Simulation summary

tetragonal ordered Mg₀.₂₅Zn₀.₇₅O (I-42m, tetragonal), +0.5% uniaxial strain along [100] / rigid-ion Morse (force field) / strain energy 0.040 meV atom⁻¹ / σ (uniaxial, tension positive) 0.216 GPa